First-principles data

[DFT (LDA)] tetragonal Zn3CdS2Se2 (P-4m2, No. 115): computed widest gap near the Fermi level = 1.024 eV, computed gap between filled and empty levels = 1.024 eV
[hybrid DFT (HSE06)] monoclinic YSeO3F (P2_1/m, No. 11): computed widest gap near the Fermi level = 5.507 eV, computed gap between filled and empty levels = 5.507 eV
[hybrid DFT (HSE06)] monoclinic Al2Ga6P3As5 (Pm, No. 6), Va_As^{×} (site 1 of 5), 32-atom cell (remark: doubtful: the run may have ended in a false, metastable or unconverged electronic or spin state): computed widest gap near the Fermi level = 0.576 eV, net spin moment of the cell = 0.000 μB, largest spin moment on one atom = 0.000 μB
[HSE06+D3(BJ)] orthorhombic ZrGeSSe3 (Cmc2_1, No. 36), Sc_Zr, 1 in 6: computed widest gap near the Fermi level = 0.990 eV, computed gap between filled and empty levels = 0.000 eV